Simulation summary

| formula | space group | case | method | onset of the high-absorption region (α ≥ 10/μm) [eV] | reflectance at 589 nm [%] | optical constant n at 589 nm | optical extinction coefficient at a wavelength of 589 nm | optical constant n at 193 nm | optical extinction coefficient at a wavelength of 193 nm |
|---|---|---|---|---|---|---|---|---|---|
| Cu$_2$SO$_3$ | P2$_1$/c | under biaxial strain of +0.8% in the (010) plane | r2SCAN | 2.601 | 20.30 | 2.636 | 0.094 | 1.804 | 0.807 |